| crystal | symmetry | case | theory | remark | result |
|---|---|---|---|---|---|
| CdZnIn4O8 | R3m | - | hybrid DFT (HSE06) | - | calculated energy gap 2.11 eV |
| ScGaAl2N4 | Pmm2 | -1% biaxial strain in the (001) plane | hybrid DFT (HSE06) | - | calculated minimum direct band gap 3.798 eV |
| In5PAsSb3 | R3m | - | DFT (r2SCAN) | - | density of electronic states g(E) within roughly 0.2 eV on either side of the Fermi level 0.037 states/eV per atom |
| InAlB2Sb2P2 | Pmm2 | - | BLYP | doubtful: it includes the strain energy of another functional's geometry | E_form 0.15 eV/atom |
| ScGaAlN3 | Imm2 | under biaxial strain of -3% in the (001) plane | DFT (r2SCAN) | - | V/N 9.3 Å³ per atom |
| MnTe2 | P-3m1 | on the lattice of VTe2 | HISS | - | calculated energy gap 0.00 eV |
| AgAu2TeSe3I | Cm | - | AK13 | doubtful | reciprocal of the direction-averaged inverse hole effective mass 1.109 m_e |
| BaCaNb2O6 | Fm-3m | at 7.5 GPa | SOGGA | - | density of electronic states g(E) within roughly 0.2 eV on either side of the Fermi level 0.221 states/eV per atom |
| TiHfWC3 | Imm2 | - | DFT (r2SCAN) | - | V/N 10.9 Å³ per atom |
| Ga5N3As2 | R3m | - | AM05 | doubtful: it includes the strain energy of another functional's geometry | E_form -0.21 eV/atom |
| CsLiZnTe2 | I-4m2 | - | hybrid DFT (HSE06) | - | conduction-band effective mass 0.20 m_e |
| Nb2Zn | I4/mcm | - | DFT (r2SCAN) | - | V/N 16.7 Å³ per atom |